Calculations on the etch step (*O)3SiF + HF(g) + HF(g) → (*O)2SiF2 + *OH + HF(g) (HF breaking the Si-O back bond, with a second HF as the proton's relay) on OH-covered amorphous SiO2 (4.1 nm⁻²) (bonded neighbors of one Si in the initial state: F (1.59 Å), O (1.60 Å), O (1.62 Å), O (1.63 Å), lateral cell area 1.45 nm²) with r2SCAN+rVV10 (remark: not checked against measurements; one patch of a glass that a learned potential made; one site of one small amorphous model; the reference surface relaxed to a lower form; the surface is metastable, as it has a lower form) yield a total adsorption energy of both molecules before reaction, negative if bound of -1.22 eV, an overall reaction energy, separated reactants to separated products of -1.14 eV, a best-site net reaction energy including product desorption, relative to the separated reactants of -1.65 eV and a reaction energy from the separated reactants to the adsorbed products, before desorption of -1.61 eV.

With rev-vdW-DF2//r2SCAN+rVV10, we obtain for the etch step (*N)3Si(NH2) + HF(g) + NH3(g) → (*N)3SiF + NH3(g) + NH3(g) (HF replacing NH2, with NH3 as the proton's relay) on Si3N4 (amorphous, surface NH2: 4.3 nm⁻², surface NH: 4.3 nm⁻²) (Si site, reactant r(Si-N) = 1.73, 1.73, 1.79, 1.79 Å, rupture of the 1.73 Å bond, A_cell = 1.16 nm²) (remark: not checked against measurements; a proton is already shared or passed in the adsorbed state; one patch of a glass that a learned potential made; one site of one small amorphous model; the surface is metastable, as it has a lower form) a total adsorption energy of the two co-adsorbed reactants (negative for exothermic adsorption) of -1.47 eV.